DFT results

* hydroxylated α-Al2O3(0001) surface with 15.3 bridging OH groups per nm², O atom (in CH3AlClO3; bonded to H and O; accepting an H bond from O, donating an H bond to Cl) of the adsorbed product of the step O-AlMeCl* + O3 → O-AlCl(CH2-OOOH)* (earlier: AlMe2Cl monomer binds at O-H and loses Me as CH4), adsorbed at an areal density of 0.73/nm²: PBEsol ΔSCF on r²SCAN+rVV10 geometries (remark: its lab check passed, but had no case like this; the product may have lower forms; less sure, as electrons probably drifted into a level that the hole pulls down) O 1s core-level binding energy (CLBE, from the surface's pre-adsorption vacuum level, aligned to one measured peak) 537.13 eV, ΔBE(O 1s) vs. the substrate peak 2.79 eV
* amorphous SiO2 surface with OH at an areal density of 4.1 nm⁻², surface O atom (bonded to Si, and to Mo of the adsorbate; accepting an H bond from O; 1.0 Å below the adsorbate-free surface's top heavy atom) beside the adsorbed product of the step O-H* + (O)2MoCl3* → (O)3MoCl2* + HCl (earlier: MoCl5 binds at O-H and loses Cl as HCl, then the grafted group loses Cl as HCl to another O-H), adsorbed at an areal density of 0.69/nm²: PBEsol ΔSCF on r²SCAN+rVV10 geometries (remark: its lab check passed, but had no case like this; one small patch, and a learned potential made the glass; the surface is metastable, as it has a lower form; the product may have lower forms) O 1s core-level binding energy (CLBE, from the surface's pre-adsorption vacuum level, aligned to one measured peak) 536.81 eV, ΔBE(O 1s) vs. the substrate peak -1.35 eV
* (-111) face of monoclinic-phase HfO2 hydroxylated to 2.3 terminal and 2.3 bridging OH nm⁻² with 2.3 coadsorbed H2O nm⁻², surface O atom (bonded to H and Hf, and to Zr of the adsorbate; 0.1 Å below the adsorbate-free surface's top heavy atom; one of 2 alike) beside the adsorbed product of the step O-H* + ZrCp(NMe2)3 → O-Zr(C5H5)(NMe2)2* + HNMe2, adsorbed at an areal density of 0.76/nm²: PBEsol ΔSCF on r²SCAN+rVV10 geometries (remark: its lab check passed, but had no case like this; the product may have lower forms) O 1s core-level binding energy (CLBE, from the surface's pre-adsorption vacuum level, aligned to one measured peak) 535.78 eV, ΔBE(O 1s) vs. the substrate peak 0.90 eV
* m-HfO2(010) between Pt(111) electrodes, O atom (bonded to 4 Hf at 2.08 to 2.30 Å; 3.8 Å from the defect's centre; 4.1 Å into the monoclinic HfO2(010) from the electrode's outer plane) at interstitial N (1.2 Å outside the electrode's outer plane) in a stack: r²SCAN ΔSCF (remark: atoms' shifts narrowly missed their lab check; one small model of the interface; the oxide's binding energies are probably too high) O 1s BE (vs. EF, calibrated to one measured line) 530.40 eV
* fluorinated ZnO(10-10) (wurtzite) with F at 11.9 per nm², O atom (bonded to C, and to 2 Zn of the surface) of intact adsorbed acetic acid, adsorbed at an areal density of 0.75/nm²: r²SCAN ΔSCF on r²SCAN+rVV10 geometries (remark: its lab check passed, but had no case like this; the surface is metastable, as it has a lower form) O 1s core-level binding energy (CLBE, from the surface's pre-adsorption vacuum level, aligned to one measured peak) 538.77 eV, ΔBE(O 1s) vs. the substrate peak 1.60 eV, initial-state contribution to the O 1s core-level shift relative to the substrate peak 0.30 eV, O 1s XPS shift due to final-state effects, measured from the substrate's own peak 1.30 eV
* surface-hydroxylated bixbyite-structured Y2O3(111) bearing 3.1 bridge-bonded OH per nm², surface O atom (bonded to Y, and to Ti of the adsorbate; 0.8 Å above the adsorbate-free surface's top heavy atom) beside the adsorbed product of the step O-H* + TiCl4 → O-TiCl3* + HCl, adsorbed at an areal density of 0.52/nm²: PBEsol ΔSCF on r²SCAN+rVV10 geometries (remark: its lab check passed, but had no case like this; the product may have lower forms) O 1s core-level binding energy (CLBE, from the surface's pre-adsorption vacuum level, aligned to one measured peak) 533.93 eV, ΔBE(O 1s) vs. the substrate peak 0.78 eV
* bare (100)-oriented copper surface, O atom (bonded to C; one of 4 alike) of intact adsorbed Mo(CO)6, adsorbed at an areal density of 0.99/nm²: PBEsol ΔSCF on r²SCAN+rVV10 geometries (remark: its lab check passed, but had no case like this; at best metastable, as a reacted form is lower) O 1s core-level binding energy relative to EF (calibrated against one experimental peak) 532.74 eV
* bare rutile TiO2(110), surface O atom (bonded to 2 Ti, and to In of the adsorbate; level with the adsorbate-free surface's top heavy atom; one of 2 alike) beside the adsorbed product of the step InMe3 → InMe2* + Me*, coverage 0.87 per nm²: PBEsol ΔSCF on r²SCAN+rVV10 geometries (remark: its lab check passed, but had no case like this; the product may have lower forms) O 1s core-level binding energy (CLBE, from the surface's pre-adsorption vacuum level, aligned to one measured peak) 535.76 eV, ΔBE(O 1s) vs. the substrate peak -0.35 eV
* a-HfO2 between two W(110) contacts (6.2 extra O/nm²), O atom (bonded to 1 Al at 1.82 Å, 1 Hf at 2.05 Å and 1 W at 2.12 Å; bonded to the added Al; 1.3 Å outside the electrode's outer plane) at Al on W's site (in the electrode's outer plane) in a stack: PBEsol ΔSCF on r²SCAN geometries (remark: atoms' shifts narrowly missed their lab check; one small model of the interface; the stack has a lower, rebuilt form; the oxide's binding energies are probably too high) O 1s BE (vs. EF, calibrated to one measured line) 530.71 eV
* bare Ir(111), O atom (in CH2O; bonded to C, and to 2 Ir of the surface) of the adsorbed product of the step OMe* → H2C=O* + H* (earlier: OMe is adsorbed alone), coverage 0.98 per nm²: RPBE ΔSCF on r²SCAN+rVV10 geometries (remark: the product may have lower forms) O 1s core-level binding energy relative to EF (calibrated against one experimental peak) 530.60 eV
* TiN(111), with a full layer of NH in the places of the next N, O atom (in CO2; bonded to C; accepting 2 H bonds from N) of reacted CO2 (turned into CHNO2 (with NH from the slab, on Ti)), coverage 1.08 per nm²: RPBE ΔSCF on r²SCAN+rVV10 geometries (remark: its lab check passed, but had no case like this; an idealized termination; other products may be lower) O 1s core-level binding energy relative to EF (calibrated against one experimental peak) 530.81 eV
* amorphous InGaZnO4 with 6.9 OH per nm², surface O atom (bonded to Ga and In, and to Ga of the adsorbate; 0.4 Å below the adsorbate-free surface's top heavy atom; one of 2 alike) beside the adsorbed product of the step O-H* + O-GaEt2* → (O)2GaEt* + C2H6 (earlier: GaEt3 binds at O-H and loses Et as C2H6), coverage 0.86 per nm²: PBEsol ΔSCF on r²SCAN+rVV10 geometries (remark: its lab check passed, but had no case like this; one small patch, and a learned potential made the glass; the surface is metastable, as it has a lower form; the product may have lower forms) O 1s core-level binding energy (CLBE, from the surface's pre-adsorption vacuum level, aligned to one measured peak) 535.34 eV, ΔBE(O 1s) vs. the substrate peak 0.69 eV
* hydroxylated m-ZrO2(-111) at a bridging OH coverage of 4.5 nm⁻², surface O atom (bonded to 2 Zr, and to Zr of the adsorbate; 0.3 Å below the adsorbate-free surface's top heavy atom) beside the adsorbed product of the step O-H* + ZrBr4 → O-ZrBr3* + HBr, adsorbed at an areal density of 0.75/nm²: PBEsol ΔSCF on r²SCAN+rVV10 geometries (remark: its lab check passed, but had no case like this; the product may have lower forms) O 1s core-level binding energy (CLBE, from the surface's pre-adsorption vacuum level, aligned to one measured peak) 534.57 eV, ΔBE(O 1s) vs. the substrate peak -0.26 eV
* In2O3(111) (bixbyite, clean surface), surface O atom (bonded to 3 In, and to B of the adsorbate; 0.2 Å above the adsorbate-free surface's top heavy atom) beside reacted BCl3 (split into BCl2 (on O) and Cl (on In)), adsorbed at an areal density of 0.56/nm²: r²SCAN ΔSCF on r²SCAN+rVV10 geometries (remark: its lab check passed, but had no case like this; other products may be lower) O 1s core-level binding energy (CLBE, from the surface's pre-adsorption vacuum level, aligned to one measured peak) 536.77 eV, ΔBE(O 1s) vs. the substrate peak 1.83 eV, initial-state contribution to the O 1s core-level shift relative to the substrate peak 0.94 eV, O 1s XPS shift due to final-state effects, measured from the substrate's own peak 0.89 eV
* bare W(110), O atom (in C5H7O2; bonded to C, and to 3 W of the surface) of the adsorbed product of the step Cu(acac)2 → Cu(acac)* + acac*, coverage 0.88 per nm²: r²SCAN ΔSCF on r²SCAN+rVV10 geometries (remark: its lab check passed, but had no case like this; the product may have lower forms) O 1s core-level binding energy relative to EF (calibrated against one experimental peak) 532.12 eV
* hydroxylated rutile SnO2(110), 4.7 OH_t and 4.7 OH_b per nm², O atom (in CH3O3S; bonded to S; accepting an H bond from O; one of 2 alike) of the adsorbed product of the step OH* + MeSO3H → O3SMe* + H2O, adsorbed at an areal density of 0.78/nm²: r²SCAN ΔSCF on r²SCAN+rVV10 geometries (remark: its lab check passed, but had no case like this; the product may have lower forms) O 1s core-level binding energy (CLBE, from the surface's pre-adsorption vacuum level, aligned to one measured peak) 537.03 eV, ΔBE(O 1s) vs. the substrate peak 1.03 eV, initial-state contribution to the O 1s core-level shift relative to the substrate peak -0.48 eV, O 1s XPS shift due to final-state effects, measured from the substrate's own peak 1.51 eV